{"formula": "hexagonal Kr", "sg": "P6₃/mmc, no. 194", "case": "at 8 GPa", "xc": "SevenNet-l3i5+D3(BJ) (machine-learned potential)", "enthalpy difference with respect to fcc [meV/atom]": -2.440}